{"formula": "LaBiO3", "sg": "R3c", "case": "Pb substituting for Bi, 1 in 6", "xc": "PBE", "net spin magnetization integrated over the cell [μ_B]": 1, "highest spin moment of any atom [μ_B]": 0.214}
{"formula": "WMoS₂Te₂", "sg": "P3m1", "case": "Fe dopant on a W site, 1/4 substitution", "xc": "MACE-MPA-0 (machine-learned potential)", "remark": "doubtful: it includes the strain energy of another functional's geometry", "substitution energy E_sub [eV]": 1.04}
{"formula": "RuNiGe₂", "sg": "P2₁", "case": "(001) surface plane, d_slab = 14.2 Å", "xc": "PET-OMat-S (machine-learned potential)", "γ_surf [J m⁻²]": 1.65}
{"formula": "Si-I", "case": "(001) surface plane, 12.3 Å film with H-terminated surfaces", "xc": "PBE", "valence band maximum below the vacuum level [eV]": 4.99}